Compound; Space group; Method; Twice the first moment of the Eliashberg function α²F(ω) [meV²]; Electron-phonon-coupling-weighted log-average phonon energy [meV]
CHf2Tl MAX phase; -; GGA-PBEsol; 153; 17.6
Ni3N; P6322; GGA-PBEsol; 298; 23.3
orthorhombic BaGe; No. 63; GGA-PBEsol; 33; 9.6
tetragonal HfSSi; No. 129; GGA-PBEsol; 151; 26.3
tetragonal BRuSr; No. 129; GGA-PBEsol; 260; 16.7
hexagonal Au5Sr; No. 191; GGA-PBEsol; 24; 6.9
YbIrIn5; P4/mmm; GGA-PBEsol; 31; 9.5
hexagonal ReSiTi; No. 189; GGA-PBEsol; 199; 25.9
hexagonal PdTlYb; No. 189; GGA-PBEsol; 25; 7.9
monoclinic AlBa2Ga3; No. 8; GGA-PBEsol; 48; 12.9
tetragonal Ni2PtSi; No. 140; GGA-PBEsol; 41; 17.5
B2 TeTh; -; GGA-PBEsol; 18; 12.2
hexagonal HfSn2; No. 180; GGA-PBEsol; 63; 12.1
hexagonal CuSr; No. 194; GGA-PBEsol; 25; 10.4
LaPdP; P63/mmc; GGA-PBEsol; 65; 13.9
cubic Cd3Nb; No. 221; GGA-PBEsol; 41; 15.0